{"compound": "titanium niobium carbide Ti5NbC3", "space_group": "No. 12", "method": "DFT (r2SCAN)", "enthalpy of formation [eV atom⁻¹]": -0.71}
{"compound": "V7Rh intermetallic", "space_group": "No. 229", "method": "r2SCAN+DMFT at 600 K with a fixed double counting", "relative change in resistivity for a tenfold reduction in the assumed scattering rate [%]": 83}
{"compound": "calcium zinc antimonide CaZn2Sb2", "space_group": "No. 164", "method": "HSE06, intrinsic part, bands filled at 300 K", "spin Hall conductivity (HSE06) [ħ/e S/cm]": 2, "collinear spin Hall conductivity from HSE06 with spins parallel to the spin current [ħ/e S/cm]": 0}
{"compound": "CaZnBi2 intermetallic", "space_group": "No. 139", "method": "DFT (r2SCAN)", "computed band-gap energy [eV]": 0.00}
{"compound": "BaAu10Pb intermetallic", "space_group": "No. 141", "method": "Meep, on r2SCAN", "wire-grid polarizer extinction ratio at 365 nm [dB]": 21.0, "WGP transmission T (λ = 365 nm) [%]": 64}
{"compound": "barium sulfide Ba2S3", "space_group": "No. 109", "method": "Slack's formula on r2SCAN's elastic constants", "phonon thermal conductivity at T = 300 K (Slack model) [W/mK]": 1.3}
{"compound": "defect chalcopyrite CdIn2Te4", "space_group": "I-4", "method": "DFT (r2SCAN)", "computed minimum direct band gap [eV]": 1.32, "experiment": "smallest direct gap 1.25 eV"}
{"compound": "Cd2MnTe3", "space_group": "P3m1", "method": "DFT (r2SCAN)", "enthalpy of formation [eV atom⁻¹]": -0.57}
{"compound": "cesium terbium selenide CsTbSe4", "space_group": "No. 125", "method": "DFT (r2SCAN)", "remark": "4f levels left out", "computed band-gap energy [eV]": 0.79}
{"compound": "ZnAlAsSe", "space_group": "No. 160", "method": "r2SCAN+rVV10", "volume per atom [Å^3/atom]": 22.6}
{"compound": "PtGeSe", "space_group": "No. 29", "method": "TASK", "computed difference between the minimum direct gap and the fundamental gap with the TASK functional [eV]": 0.60}
{"compound": "Tl3F5", "space_group": "Pnma", "system": "gap: G0W0, wavelength: 589, thickness: 500", "method": "r2SCAN with independent particles and G0W0's gap, at 589 nm", "index of refraction at λ = 589 nm (if hν is below the direct bandgap)": 1.816, "Δn at 589 nm (for hν < direct Eg)": 0.011}
{"compound": "MnFe3 intermetallic", "space_group": "No. 223", "system": "(111) slab", "method": "DFT (r2SCAN)", "surface energy γ [J/m^2]": 2.46}
{"compound": "cadmium zinc selenide Cd2ZnSe3", "space_group": "No. 9", "method": "strained cells' stresses (r2SCAN+rVV10)", "longitudinal (P-wave) modulus fed into AMSET [GPa]": 83}
{"compound": "ordered GaAs0.875P0.125", "space_group": "No. 216", "method": "DFT (r2SCAN)", "magnetization M [Bohr magnetons per atom]": 0.00}
{"compound": "Ca2TeCl2", "space_group": "No. 164", "method": "r2SCAN+rVV10", "bulk modulus K [GPa]": 41}
{"compound": "gallium selenide Ga2Se5", "space_group": "No. 87", "system": "gap: HSE06, wavelength: 800, thickness: 500", "method": "an independent-particle absorption spectrum (r2SCAN+rVV10, shifted to HSE06's gap)", "computed absorption onset relative to the band gap [eV]": 0.07, "index of refraction n for 800 nm light": 3.42, "Δn at 800 nm": 0.907}
{"compound": "sodium copper zirconium sulfide NaCuZrS3", "space_group": "No. 62", "method": "DFT (r2SCAN)", "enthalpy of formation [eV atom⁻¹]": -1.41}
{"compound": "cobalt germanide Co2Ge", "space_group": "No. 62", "method": "DFT (r2SCAN)", "remark": "the magnetic order is undecided", "largest atomic magnetic moment [μ_B]": 1.21, "μ0M [T]": 0.58, "Fermi-level spin polarization magnitude [%]": 44, "energy of the lowest non-ferromagnetic order relative to the ferromagnetic state [meV per magnetic atom]": 3}
{"compound": "TlAgSe", "space_group": "Pnma", "method": "HSE06, with r2SCAN's spin-orbit correction", "computed bandgap of the photodiode absorber [eV]": 0.80}
{"compound": "Zr5InBi3 intermetallic", "space_group": "No. 193", "method": "r2SCAN+rVV10", "magnetization M [Bohr magnetons per atom]": 0.00}
{"compound": "Sc2NCl2", "space_group": "No. 164", "method": "DFT (r2SCAN)", "room-temperature resistivity [μΩ cm]": 39.9}
{"compound": "YAlGeO5", "space_group": "No. 55", "system": "(121) slab", "method": "DFT (r2SCAN)", "surface energy γ [J/m^2]": 1.56}
{"compound": "sulvanite-type Cu3TaSe4", "space_group": "P-43m", "method": "HSE06, on the structure from r2SCAN+rVV10", "optical dielectric constant ε∞ calculated with HSE06": 6.15}
{"compound": "HfTeO5", "space_group": "No. 15", "method": "DFT (r2SCAN)", "enthalpy of formation [eV atom⁻¹]": -2.19}
{"compound": "ordered CdTe0.75Se0.25", "space_group": "No. 25", "method": "Boltzmann equation in r2SCAN+rVV10", "off-diagonal share of the lattice thermal conductivity at 300 K from r2SCAN Boltzmann transport [%]": 3.05, "κph anisotropy ratio (max/min, 300 K, r2SCAN-BTE)": 1.13, "lowest principal lattice thermal conductivity at 300 K from the phonon Boltzmann equation with r2SCAN force constants [W/mK]": 3.47, "mean fractional phonon linewidth ⟨Γ/ω⟩ at T = 300 K from vdW-corrected r²SCAN [%]": 3.1, "directionally averaged lattice thermal conductivity κL at 300 K from the r2SCAN phonon BTE [W/mK]": 3.66}
{"compound": "ordered ZnTe0.5S0.5", "space_group": "No. 122", "method": "DD-r2SCANH with spin-orbit coupling", "excess of the smallest direct bandgap over the fundamental bandgap at the DD-r2SCANH level [eV]": 0.00}
{"compound": "lanthanum nickel silicide LaNiSi2", "space_group": "No. 63", "system": "(100) slab, spin polarisation off", "method": "DFT (r2SCAN)", "vacuum work function [eV]": 3.76}
{"compound": "LaPtSn intermetallic", "space_group": "No. 189", "method": "DFT-PBEsol", "magnetization M [Bohr magnetons per atom]": 0.00}
{"compound": "BiTe2Se6", "space_group": "No. 12", "method": "Eliashberg theory (on r2SCAN's linear response, with PBEsol's spin-orbit correction)", "γ (r2SCAN, with SOC correction if any) [mJ/(mol K²)]": 23.29, "r2SCAN superconducting critical temperature from the anisotropic Eliashberg equations with any spin–orbit coupling (SOC) correction applied [K]": 2.8, "λep": 0.76, "isotropic Eliashberg Tc [K]": 2.4, "r2SCAN London penetration depth λL in the clean limit, including any SOC correction [nm]": 116, "clean-limit coherence length (r2SCAN, with any SOC correction) [nm]": 95}
{"compound": "calcium manganese selenide CaMnSe2", "space_group": "No. 115", "method": "DFT (r2SCAN)", "volume per atom [Å^3/atom]": 29.7}
{"compound": "magnesium mercury selenide MgHg2Se3", "space_group": "No. 9", "method": "r2SCANh", "magnetization M [Bohr magnetons per atom]": 0.00}